DFT results

| compound | space group | system | functional | result |
|---|---|---|---|---|
| intermetallic CaMg2Y3(110) slab | No. 123 | 5.3 Å film | r2SCAN | mean nearest-neighbour distance 3.308 angstrom; separation of the film's two opposite outermost atomic planes 3.423 angstrom; minimum distance between any two atoms 3.226 angstrom |
| SrCa2In2Ge (strontium calcium indium germanide) | No. 63 | neutral In vacancy, 36-atom cell | r2SCAN | density of electronic states g(E) within roughly 0.4 eV on either side of the Fermi level 0.454 states/eV per atom |